Calculated properties

orthorhombic ordered Sc$_{0.25}$In$_{0.5}$Al$_{0.25}$N [Cmmm] | HSE | volume per atom 11 Å3/atom
Rb2CuF5 [P4/mmm] | GGA-PBEsol (remark: not the ground state; doubtful) | VRH shear modulus G 12.84 GPa | E$_{Hill}$ 32.91 GPa | C$_{11}$ 40.71 GPa | C$_{12}$ 6.19 GPa | C$_{13}$ 19.68 GPa | C$_{33}$ 69.95 GPa